First-principles data

At the rev-vdW-DF2 level, gaseous Lu(C9H15O2)3(bipy) (C9H15O2 has SMILES CC(C)C(=O)C=C([O-])C(C)C) (from the P-1 structure with 4 formula units per primitive unit cell, hypothetical, modelled on the Er analogue's crystal packing) shows a total dipole moment of 5.89 D, a d_avg(Lu–O) of 2.253 Å and a d_avg(Lu–N) of 2.512 Å. According to ωB97X-D3(BJ), gaseous AlH(SiHClCH3)(CH3) has a permanent dipole moment of 2.31 D. According to ωB97X-D3(BJ), gaseous Co(OOH)Cl has a permanent dipole moment of 2.63 D. At the ωB97X-D3(BJ) level, gaseous RuH(C2H5)(PH2)Cp(CO) shows a permanent dipole moment of 4.25 D.